[r²SCAN] CaMgAgSn2 (I-4m2, tetragonal): mean interband ε2 from 800 to 2500 nm = 10
[r²SCAN] NbIn (P2_1/m, monoclinic): mean interband ε2 from 800 to 2500 nm = 33
[r²SCAN] Sc3RuRh2 (P4/mmm, tetragonal): mean interband ε2 from 800 to 2500 nm = 37
[r²SCAN] Ag5Zn (R32): mean interband ε2 from 800 to 2500 nm = 22
[r²SCAN] LaPt2P2 (I4/mmm, tetragonal): mean interband ε2 from 800 to 2500 nm = 22
[r²SCAN] Rh4Ge3Sb (Pm, monoclinic): mean interband ε2 from 800 to 2500 nm = 12
[r²SCAN] Y4HfAs5 (I4/m, tetragonal): mean interband ε2 from 800 to 2500 nm = 3.9
[r²SCAN] Y2Ni2Ge3 (Cmcm, orthorhombic): mean interband ε2 from 800 to 2500 nm = 25
[r²SCAN] Zr2CuAg (P4mm, tetragonal): mean interband ε2 from 800 to 2500 nm = 18
[r²SCAN] Hf2TiIr2In3 (Amm2, orthorhombic): mean interband ε2 from 800 to 2500 nm = 47
[r²SCAN] LaRuGa (P4/nmm, tetragonal): mean interband ε2 from 800 to 2500 nm = 28
[r²SCAN] Y2Pd6Si (R-3m, rhombohedral): mean interband ε2 from 800 to 2500 nm = 26